DFT results

Formula  Symmetry  System  Functional  Remark  M_tot per cell [Bohr magnetons]  Highest spin magnetic moment among all atomic sites [Bohr magnetons]
WMoSe2Te2  No. 187  substitutional P on the Se site (P_{Se}), 12.5% P  DFT (PBE)  doubtful  0.000  0.000
SiO2  No. 1  substitutional Ga on the Si site (Ga_{Si}) (site 4 of 4), 1 in 8  revTPSS  -  1  0.191
NiBr2  No. 166  substitutional In on the Ni site (In_{Ni}), 8.33% In  PBE+D3(BJ)  -  21  1.351
Y2ZnSe4  No. 227  substitutional Zr on the Y site (Zr_{Y}), 25% Zr  r2SCAN meta-GGA  doubtful: the moment doesn't fit the electron count, so bands are partly filled on this k-mesh  0.531  0.281
beta-HgS  -  neutral vacancy on the Hg sublattice (V_{Hg}), 32-atom cell  DFT-LDA  -  0.002  0.000
MgMn3Te4  No. 115  neutral vacancy on the Mn sublattice (V_{Mn}) (site 1 of 2), 32-atom cell  DFT (PBE)  -  3  4.308
MgO  No. 139  substitutional P on the O site (P_{O}), under +0.8% of biaxial strain in the (001) plane, 1 in 27  DFT (PBEsol)  -  1  0.316
zircon-type YVO4  -  substitutional Ti on the vanadium site (Ti_{V}), 1 in 6  WC  -  1  0.169
GaAl5P6  No. 8  neutral vacancy on the Al sublattice (V_{Al}) (site 1 of 5), 36-atom cell  SCAN  doubtful: the moment doesn't fit the electron count, so bands are partly filled on this k-mesh  1.222  0.305
Cd4MnS5  No. 8  neutral vacancy on the Cd sublattice (V_{Cd}) (site 4 of 4), 30-atom cell  r2SCAN+rVV10  doubtful: the moment doesn't fit the electron count, so bands are partly filled on this k-mesh  13.45  4.253
3C-SiC  -  neutral vacancy on the Si sublattice (V_{Si}), 32-atom cell  r2SCAN meta-GGA  -  2  0.247
KGaF4  I-4m2  Zn substituting for Ga, 1 in 5  r2SCAN meta-GGA  -  1  0.249